Simulation summary

PBE0-D3(BJ) predicts that gaseous [BH2Br]2 has a dipole moment of 1.42 D, a HOMO energy of -8.30 eV, a calculated HOMO-LUMO gap of 6.91 eV, a zero-point energy of 126.9 kJ/mol, a standard entropy at 298 K of 322 J/(mol K) and a harmonic wavenumber of the strongest infrared band of 1640 cm-1.

ωB97X-D3(BJ) gives gaseous WO(NH2NH)(OH)Cl2 a dipole moment of 5.31 D.

scalar-relativistic r2SCAN predicts that a neutral Sc atom interacting with a neutral As atom in vacuum (lowest electronic state found, positive if the As end is positive) has a dipole moment (0.6 Å apart) of -3.41 D, a dipole moment (0.7 Å apart) of -3.52 D, a dipole moment (0.8 Å apart) of -4.64 D, a dipole moment (0.9 Å apart) of -4.27 D, a dipole moment (1 Å apart) of -3.94 D and a dipole moment (1.1 Å apart) of -0.75 D.

ωB97M-V without VV10//ωB97X-D3(BJ) predicts that gaseous GaF3(thf) (name: trifluoro(tetrahydrofuran)gallium) has a dipole moment of 6.93 D.

PBE0-D3(BJ) predicts that gaseous MoCl5 has a dipole moment of 0.82 D, a HOMO energy of -7.73 eV, a calculated HOMO-LUMO gap of 2.44 eV, a zero-point energy of 17.7 kJ/mol, a standard entropy at 298 K of 401 J/(mol K) and a harmonic wavenumber of the strongest infrared band of 396 cm-1.

ωB97M-V without VV10//ωB97X-D3(BJ) predicts that gaseous IrOF (name: fluorooxoiridium) has a dipole moment of 0.08 D.

ωB97M-V without VV10//ωB97X-D3(BJ) gives gaseous NI2 (name: nitrogen diiodide) a dipole moment of 1.19 D.

scalar-relativistic r2SCAN gives a neutral S atom interacting with a neutral Ar atom in vacuum (lowest electronic state found, positive if the Ar end is positive) a dipole moment (2.8 Å apart) of 0.60 D, a dipole moment (3 Å apart) of 0.39 D and a dipole moment (3.25 Å apart) of 0.23 D.

PBE0-D3(BJ) predicts that gaseous CH3C(O)CHCCH2 has a dipole moment of 3.70 D, a HOMO energy of -7.28 eV, a calculated HOMO-LUMO gap of 5.81 eV, a zero-point energy of 245.6 kJ/mol and a standard entropy at 298 K of 337 J/(mol K).

ωB97M-V without VV10//ωB97X-D3(BJ) gives gaseous IrH2Cl2 (name: dichlorodihydridoiridium) a dipole moment of 0.19 D.

PBE0-D3(BJ) gives gaseous [Mg(tBu)2]2 a dipole moment of 4.45 D, a HOMO energy of -5.52 eV, a calculated HOMO-LUMO gap of 4.95 eV, a zero-point energy of 1258.6 kJ/mol, a standard entropy at 298 K of 728 J/(mol K) and a harmonic wavenumber of the strongest infrared band of 2947 cm-1.

ωB97M-V without VV10//ωB97X-D3(BJ) predicts that gaseous ZnCl2(NMe3) (name: dichloro(trimethylamine)zinc) has a dipole moment of 6.49 D.

scalar-relativistic r2SCAN predicts that a neutral Ga atom interacting with a neutral Se atom in vacuum (lowest electronic state found, positive if the Se end is positive) has a dipole moment (0.6 Å apart) of 0.82 D, a dipole moment (0.7 Å apart) of 0.35 D, a dipole moment (0.8 Å apart) of 0.53 D, a dipole moment (0.9 Å apart) of 0.80 D, a dipole moment (1 Å apart) of 0.74 D and a dipole moment (1.1 Å apart) of 0.50 D.

PBE0-D3(BJ) gives gaseous Hdmpd (Hdmpd: 2,4-dimethyl-1,3-pentadiene, dmpd: 2,4-dimethylpentadienyl) a dipole moment of 0.57 D, a HOMO energy of -6.36 eV, a calculated HOMO-LUMO gap of 5.99 eV, a zero-point energy of 445.0 kJ/mol and a standard entropy at 298 K of 378 J/(mol K).

ωB97M-V without VV10//ωB97X-D3(BJ) predicts that gaseous SnBr (name: tin monobromide) has a dipole moment of 2.48 D.

PBE0-D3(BJ) predicts that gaseous WO (remark: spin-orbit coupling is treated only roughly; a ground state's spin is unsure) has a dipole moment of 2.10 D, a HOMO energy of -5.72 eV, a calculated HOMO-LUMO gap of 3.05 eV, a zero-point energy of 6.7 kJ/mol, a standard entropy at 298 K of 235 J/(mol K) and a harmonic wavenumber of the strongest infrared band of 1126 cm-1.